Simulation summary

| Crystal | Symmetry | Case | Theory | Result |
|---|---|---|---|---|
| CaMg28ZnCr2O32 | Fmmm | - | HSE06 | theoretical band gap 2.59 eV |
| Zr3AsTe3 | P63/m | (11-20) surface | PBEsol | surface energy 0.90 J/m² |